DFT results

Task: estimate the PBEsol ΔSCF on r2SCAN+rVV10 geometries result for a surface Cu atom (bonded to 9 Cu, and to O of the adsorbate; 0.1 Å above the adsorbate-free surface's top heavy atom; one of 2 alike) beside the adsorbed product of the step Cu(acac)2 → Cu(acac)* + acac* on bare Cu(111) (coverage 1.14 per nm²) (remark: its lab check passed, but had no case like this; the product may have lower forms).
Answer: Cu 2p3/2 BE (vs. EF, one-point calibration to experiment) 932.40 eV and Cu 2p3/2 BE shift from the substrate signal -0.41 eV